Simulation summary

Calculations on the reaction B-O + H2 → B-H + H-O of one molecule with one B-O bond in borosilicate glass with four B to 15 Si (modelled as Si30B8O72) (at one 1.37 Å bond picked for a low transition state, with the attacked B bonded to 3 O, and the leaving O to 1 B and 1 Si at an angle of 125° to the bond, with the molecule beside it, before it reacts) with r2SCAN+rVV10 (remark: the glass is a bond-switching model) yield a QTAIM charge of the attacked B center of 2.42 e, a partial charge (Bader) on the leaving O of -1.63 e, a Bader charge of the molecule-derived attacking H of 0.01 e and a q_Bader(transferred H) of 0.00 e.
Calculations on the reaction B-O + HBr → B-Br + H-O of one molecule with one B-O bond in borophosphosilicate glass with a 3:2:14 molar ratio of boron to phosphorus to silicon (model composition Si₂₈B₆P₄O₇₅) (at one 1.35 Å bond picked for a low product, with the attacked B bonded to 3 O, and the leaving O to 1 B and 1 Si at an angle of 134° to the bond, with the molecule beside it, before it reacts) with r2SCAN+rVV10 (remark: the glass is a bond-switching model) yield a QTAIM charge of the attacked B center of 2.44 e, a partial charge (Bader) on the leaving O of -1.62 e, a QTAIM charge of the molecule's Br atom of -0.20 e and a q_Bader(transferred H) of 0.22 e.
With r2SCAN+rVV10, we obtain for the reaction B-C + HBr → B-Br + H-C of one molecule with one B-C bond in amorphous SiBCN with 8% H (modelled as Si28B24N54C8H10) (at one 1.72 Å bond picked for a low transition state, with the attacked B bonded to 1 N and 2 C, and the leaving C to 4 B at angles of 87°, 109° and 119° to the bond, before the molecule comes) (remark: the glass is a bond-switching model) a QTAIM charge of the attacked B center of 1.93 e and a partial charge (Bader) on the leaving C of -2.48 e.